Computed values

gas-phase ligand exchange MoCp2Cl2 + SiH3N(CH3)2 → Mo(N(CH3)2)Cp2Cl + SiH3Cl by r2SCAN-D4//ωB97X-D3(BJ) (remark: not checked against measurements; part of the path wasn't followed, so the barrier may be higher) -> enthalpy of the singlet transition state for step 2 of 2 relative to the separated reactants at 298 K 108.8 kJ/mol
amorphous In-Ga-Zn-O (In:Ga:Zn = 2:1:2), Ga atom (bonded to 4 O; 3.45 Å from the defect) at interstitial H (charge -1; as a hydroxyl; nearest metals Zn at 2.3 Å, Zn at 2.4 Å, In at 2.4 Å, Zn at 2.5 Å and Ga at 3.3 Å) by LAK on r2SCAN geometries (remark: such values missed their lab check; a learned potential made the glass; it may ionize in a larger cell; metals trap two of the electrons, and in HSE06 such forms are almost never as stable as charge +1) -> ⁷¹Ga quadrupole coupling constant (C_Q) 7.6 MHz
(101)-oriented alpha-cristobalite SiO2 with 4.9 Q3 Si-OH surface sites per nm², band of the Si-O stretch of OH bonded to Si (mixed with the bend of OH bonded to Si; motion of the slab's own bonds; the higher in wavenumber of 2 such; one mode per cell) at the reacting site before the step O-HfCl2(OH)* + H2O → O-HfCl(OH)2* + HCl (earlier: HfCl4 binds at O-H and loses Cl as HCl, then H2O replaces the grafted group's Cl with OH, releasing HCl), 1.6 nm² supercell by DFT-PBEsol -> mean bond distance of the stretching bonds 1.620 angstrom
the gas-phase ion-pair formation e⁻ + B(NMe2) → B⁻ + NMe2⁺ (rearranged) + e⁻ by PBE0-D3(BJ)//ωB97X-D3(BJ) (remark: not checked against measurements) -> reaction threshold energy from thermochemistry at 0 K 10.53 eV